Calculated properties

Task: estimate the HSE06+BSE result for Cs2GeF2Cl4 [I4/mmm].
Answer: electron–hole binding energy of the lowest direct excitonic state 1.941 eV, excitation energy of the lowest-lying bright excitonic state 3.313 eV and refractive index at λ = 589 nm from the Bethe–Salpeter equation 1.707

Task: estimate the HSE06 hybrid DFT result for cesium cadmium sulfide (Cs2CdS2) [Ibam, no. 72].
Answer: atomic volume 35.5 Å^3/atom